Within rev-vdW-DF2, the transition state for diffusion of O into the Si-terminated MnP-type RhSi(011) surface (axes b < a < c, 1.3 O atoms/nm², between its most stable site on the surface and that up to 2.15 Å deep) is found to have a vibrational frequency of O in the fixed host (lower of two modes across the path) of 387 cm⁻¹ and a vibrational frequency of O in the fixed host (higher of two modes across the path) of 647 cm⁻¹.
Within DFT (r2SCAN), an additional O atom in a-TiSi (single cell, lowest-energy site, Ti neighbors at 1.94, 1.98, 1.99 and 2.02 Å) (remark: a learned potential made the glass) is found to have a vibrational frequency of O in the fixed host (lowest of three modes) of 398 cm⁻¹, a vibrational frequency of O in the fixed host (middle of three modes) of 426 cm⁻¹ and a vibrational frequency of O in the fixed host (highest of three modes) of 574 cm⁻¹.
an additional O atom in a-Ta75Si25 (in one cell, at the most stable site, with nearby atoms Ta 2.11, Ta 2.11, Ta 2.14, Ta 2.16, Ta 2.16 Å away) was studied in DFT (r2SCAN) (remark: a learned potential made the glass), where its vibrational frequency of O in the fixed host (lowest of three modes) equals 456 cm⁻¹, its vibrational frequency of O in the fixed host (middle of three modes) equals 514 cm⁻¹ and its vibrational frequency of O in the fixed host (highest of three modes) equals 524 cm⁻¹.
atomic O on the Al-terminated γ-TiAl(110) surface (indices of the four-atom cell, the most weakly bound atom of an adsorbed layer of 4.4 O atoms/nm² (3 per cell), with the others left on the surface, most stable site) was studied in rev-vdW-DF2, where its vibrational frequency of O in the fixed host (lowest of three modes) equals 284 cm⁻¹, its vibrational frequency of O in the fixed host (middle of three modes) equals 398 cm⁻¹ and its vibrational frequency of O in the fixed host (highest of three modes) equals 619 cm⁻¹.
Within rev-vdW-DF2, subsurface interstitial O under the Al-terminated Al3Ta(110) surface (the most weakly bound atom of an adsorbed layer of 4.3 O atoms/nm² (3 per cell), with the others left on the surface, most stable site up to 2.15 Å deep) is found to have a vibrational frequency of O in the fixed host (lowest of three modes) of 177 cm⁻¹, a vibrational frequency of O in the fixed host (middle of three modes) of 435 cm⁻¹ and a vibrational frequency of O in the fixed host (highest of three modes) of 606 cm⁻¹.
Within DFT (r2SCAN), an additional O atom in a-Ta50C25N25 (single cell, lowest-energy site, Ta neighbors at 2.11, 2.13, 2.14 and 2.38 Å) (remark: a most stable site has a host atom moved to another place, and a lower one may have been missed; a learned potential made the glass) is found to have a vibrational frequency of O in the fixed host (lowest of three modes) of 372 cm⁻¹, a vibrational frequency of O in the fixed host (middle of three modes) of 432 cm⁻¹ and a vibrational frequency of O in the fixed host (highest of three modes) of 479 cm⁻¹.
an additional O atom in a-Ru70Ta30 (in one cell, at the most stable site, with nearby atoms Ta 2.05, Ta 2.08, Ru 2.11, Ta 2.27, Ru 2.35 Å away) was studied in DFT (r2SCAN) (remark: a learned potential made the glass), where its vibrational frequency of O in the fixed host (lowest of three modes) equals 167 cm⁻¹, its vibrational frequency of O in the fixed host (middle of three modes) equals 404 cm⁻¹ and its vibrational frequency of O in the fixed host (highest of three modes) equals 547 cm⁻¹.
atomic oxygen adsorbed on the Al–Ir-terminated (110) surface of IrAl (most favorable site of the most weakly adsorbed atom at a surface coverage of 9.8 O atoms per nm² (5 per supercell), the rest left on the surface) was studied in rev-vdW-DF2, where its vibrational frequency of O in the fixed host (lowest of three modes) equals 196 cm⁻¹, its vibrational frequency of O in the fixed host (middle of three modes) equals 440 cm⁻¹ and its vibrational frequency of O in the fixed host (highest of three modes) equals 611 cm⁻¹.
Within rev-vdW-DF2, interstitial oxygen just below the aluminum-terminated (100) surface of RuAl (O areal density 1.4 nm⁻², energetically preferred site between 2.15 and 4.3 Å deep) is found to have a vibrational frequency of O in the fixed host (lowest of three modes) of 350 cm⁻¹, a vibrational frequency of O in the fixed host (middle of three modes) of 357 cm⁻¹ and a vibrational frequency of O in the fixed host (highest of three modes) of 625 cm⁻¹.
the transition state for O diffusion into Rh(110) (O at 1.6 at./nm², between its strongest binding sites 0 to 2.15 Å and 2.15 to 4.3 Å under the surface) was studied in rev-vdW-DF2, where its vibrational frequency of O in the fixed host (lower of two modes across the path) equals 432 cm⁻¹ and its vibrational frequency of O in the fixed host (higher of two modes across the path) equals 608 cm⁻¹.
an extra O atom in amorphous Ru50Ta50 (in one cell, at the most stable site, with nearby atoms Ta 2.04, Ta 2.10, Ta 2.11, Ta 2.13 Å away) was studied in DFT (r2SCAN) (remark: a learned potential made the glass), where its vibrational frequency of O in the fixed host (lowest of three modes) equals 387 cm⁻¹, its vibrational frequency of O in the fixed host (middle of three modes) equals 419 cm⁻¹ and its vibrational frequency of O in the fixed host (highest of three modes) equals 496 cm⁻¹.
subsurface interstitial O under the Si-terminated C54-TiSi2(111) surface (axes a < b < c, the most weakly bound atom of an adsorbed layer of 10.3 O atoms/nm² (7 per cell), with the others left on the surface, most stable site 2.15 to 4.3 Å deep) was studied in rev-vdW-DF2 (remark: the clean surface is partly reconstructed), where its vibrational frequency of O in the fixed host (lowest of three modes) equals 269 cm⁻¹, its vibrational frequency of O in the fixed host (middle of three modes) equals 403 cm⁻¹ and its vibrational frequency of O in the fixed host (highest of three modes) equals 599 cm⁻¹.
interstitial oxygen just below the ruthenium (10-10) surface (O areal density 1.4 nm⁻², energetically preferred site between 2.15 and 4.3 Å deep) was studied in rev-vdW-DF2, where its vibrational frequency of O in the fixed host (lowest of three modes) equals 603 cm⁻¹, its vibrational frequency of O in the fixed host (middle of three modes) equals 624 cm⁻¹ and its vibrational frequency of O in the fixed host (highest of three modes) equals 716 cm⁻¹.
an additional O atom in a-Ta50N32O18 (single cell, lowest-energy site, Ta neighbors at 2.00, 2.09, 2.11 and 2.17 Å) was studied in DFT (r2SCAN) (remark: a learned potential made the glass), where its vibrational frequency of O in the fixed host (lowest of three modes) equals 402 cm⁻¹, its vibrational frequency of O in the fixed host (middle of three modes) equals 517 cm⁻¹ and its vibrational frequency of O in the fixed host (highest of three modes) equals 644 cm⁻¹.
the saddle-point configuration for an inward O hop at the (Al,Sc)-terminated Al3Sc(111) surface (10.3 oxygen adatoms per square nanometer (9 per cell), all left on the surface but the most weakly bound, which is between its best surface site and its best buried site no deeper than 2.15 Å) was studied in rev-vdW-DF2 (remark: the layer reconstructs the surface, and other reconstructions may be lower), where its vibrational frequency of O in the fixed host (lower of two modes across the path) equals 409 cm⁻¹ and its vibrational frequency of O in the fixed host (higher of two modes across the path) equals 512 cm⁻¹.
interstitial oxygen just below the silicon-terminated (111) surface of NiSi2 (oxygen overlayer of 5.9 atoms/nm² (3 per cell), most loosely bound atom at its most stable interstitial site 2.58–5.16 Å deep, others left adsorbed) was studied in rev-vdW-DF2 (remark: the layer reconstructs the surface, and other reconstructions may be lower), where its vibrational frequency of O in the fixed host (lowest of three modes) equals 189 cm⁻¹, its vibrational frequency of O in the fixed host (middle of three modes) equals 599 cm⁻¹ and its vibrational frequency of O in the fixed host (highest of three modes) equals 727 cm⁻¹.
Within rev-vdW-DF2, atomic oxygen occupying a subsurface interstice of aluminum/nickel-terminated NiAl(110) (O coverage 10.0 atoms/nm² (7 per cell), most weakly bound atom at its most stable subsurface site within 2.15 Å of the surface, the rest staying adsorbed) is found to have a vibrational frequency of O in the fixed host (lowest of three modes) of 224 cm⁻¹, a vibrational frequency of O in the fixed host (middle of three modes) of 302 cm⁻¹ and a vibrational frequency of O in the fixed host (highest of three modes) of 616 cm⁻¹.
Within rev-vdW-DF2, the transition state for diffusion of O into the Ta(110) surface (1.6 O atoms/nm², between its most stable site up to 2.15 Å deep and that 2.15 to 4.3 Å deep) is found to have a vibrational frequency of O in the fixed host (lower of two modes across the path) of 537 cm⁻¹ and a vibrational frequency of O in the fixed host (higher of two modes across the path) of 568 cm⁻¹.
O* on Al(111) (2.0 O/nm², most stable site) was studied in rev-vdW-DF2, where its vibrational frequency of O in the fixed host (lowest of three modes) equals 375 cm⁻¹, its vibrational frequency of O in the fixed host (middle of three modes) equals 425 cm⁻¹ and its vibrational frequency of O in the fixed host (highest of three modes) equals 435 cm⁻¹.
subsurface interstitial O under the ferromagnetic Ni(111) surface (O areal density 2.1 nm⁻², energetically preferred site between 2.15 and 4.3 Å deep) was studied in rev-vdW-DF2, where its vibrational frequency of O in the fixed host (lowest of three modes) equals 442 cm⁻¹, its vibrational frequency of O in the fixed host (middle of three modes) equals 443 cm⁻¹ and its vibrational frequency of O in the fixed host (highest of three modes) equals 466 cm⁻¹.